Calculated properties

Q: What does r2SCAN give for GaAl3O6 in No. 8?
A: The magnetic moment per atom is 0.00 μ_B/atom.